interstitial H near the interface of nitrided SiO2 on 4H-SiC(11-20), 3.8 Å into the amorphous SiO2 from interface 2, bonded to 1 N at charge +1, bonded to 1 Si at charge -1
functional: HSE06 hybrid DFT
remark: one site in one model; one charge is only metastable; its depth differs with its charge; this method missed its lab check
(+1/0) charge transition level above the VBM of 4H-SiC: 3.77 eV
+1/0 transition level below the CBM of 4H-SiC: -0.63 eV
thermodynamic charge-state transition energy (+1/0) measured from the valence band top of amorphous SiO₂: 6.34 eV
EC − Et (+1/0, a-SiO₂): 1.13 eV